Computed values

| compound | symmetry | method | result |
|---|---|---|---|
| Ru<sub>5</sub>Ta<sub>2</sub>TiB<sub>2</sub> | P4/mbm | r2SCAN | Fermi-level DOS including spin-orbit effects 0.22 per eV per atom; cohesive energy with SOC 6.92 eV atom⁻¹ |
| manganese monoboride | I4<sub>1</sub>/amd | r2SCAN | CIELAB lightness L* 79; a* coordinate in CIELAB color space -1; b* value 4; C*<sub>ab</sub> 4 |